We ran DFT (PBEsol) on grain-boundary diffusion of W along the (20-21)[1-210] symmetric tilt boundary of hcp Ru (remark: the same calculation in r2SCAN missed its lab check) and found that its migration energy of the W–vacancy pair on Ru sites along [1-210] is 1.32 eV and its migration energy of the W–vacancy pair on Ru sites along [10-1-4] is 2.65 eV.